{"formula": "Ag₃Zn₁₂Al", "sg": "P4/mmm", "xc": "r2SCAN", "Drude plasma energy ħΩ_p [eV]": 8.36, "Fermi velocity vF (rms) [×10⁵ m/s]": 11.6, "ρλ [×10⁻¹⁶ Ω m²]": 8.82, "smallest principal plasma frequency [eV]": 7.67, "highest plasma frequency ωp in any direction [eV]": 8.69, "ρ × λ (best axis) [×10⁻¹⁶ Ω m²]": 8.14}
{"formula": "Ni2Rh9Cu", "sg": "P4/mmm", "xc": "r2SCAN", "net magnetic moment μ [μB/atom]": 0.59}
{"formula": "Ba2Al7Sn", "sg": "P-4m2", "xc": "r2SCAN", "elastic constant C11 [GPa]": 81.7, "elastic constant C12 [GPa]": 38.9, "elastic constant C13 [GPa]": 30.6, "elastic constant C33 [GPa]": 111, "elastic constant C44 [GPa]": 50.2, "elastic constant C66 [GPa]": 33.2}
{"formula": "C₅H₄ClNO", "sg": "Fdd2", "xc": "r2SCAN+rVV10", "electron effective mass me* along the c direction [mₑ]": 1.9, "effective electron mass in the a direction [mₑ]": 1.9}